Simulation summary

Q: What does HSE06+D3 give for kesterite Ag2ZnSiS4?
A: The formation energy is -0.61 eV/atom.